Calculated properties

SrCaF4 (space group R-3m) / GGA-PBEsol / calculated bandgap energy 6.9 eV
In2AlN3 (space group I-4m2, tetragonal) / vdW-DF-cx / calculated bandgap energy 0.5 eV
SeS2 (space group C2), -1% biaxial strain in the (010) plane / GW (G0W0@PBE) / calculated bandgap energy 2.1 eV
TaPtSe4 (space group P2/m, monoclinic) / r2SCAN+rVV10 / calculated bandgap energy 0.0 eV
CdZnGe2O6 (space group R3, rhombohedral) / GGA-PBEsol / calculated bandgap energy 1.9 eV
PbSiGe2 (space group P-4m2, tetragonal), +0.5% biaxial strain parallel to (001) / GGA-PBEsol / calculated bandgap energy 0.0 eV
ZnIn2S4 (space group Fmm2) / GGA-PBEsol / calculated bandgap energy 1.4 eV [measured: ZnIn2S4 (phase not stated): band gap 2.2 eV]
PtNiSi2 (space group Pmc21, orthorhombic), under uniaxial strain of +3.6% in the [010] direction / DFT-LDA / calculated bandgap energy 0.0 eV